Calculated properties

InGaZnO$_{4}$ in a low-density amorphous state at 4.75 g/cm³, O atom (bonded to 2 In and 1 Ga; 3.98 Å from the defect) at interstitial H (charge +1; as a hydroxyl; nearest metals Zn at 2.4 Å, Ga at 2.5 Å, Ga at 2.6 Å, In at 2.8 Å and In at 3.0 Å) | LAK on r2SCAN geometries (remark: such values missed their lab check; a learned potential made the glass; includes a lasting rearrangement of the glass) | ¹⁷O quadrupole coupling constant (C_Q) -4.73 MHz